{"formula": "Cu substituting for Sc at the Σ5 (210)[001] symmetric tilt grain boundary in L12 Al₃Sc", "case": "areal solute density 0.89 atoms/nm²", "xc": "RPBE", "remark": "not checked against measurements", "energy of segregation from the same kind of site in bulk Al₃Sc to the most stable site (negative if bound) [eV]": -1.01}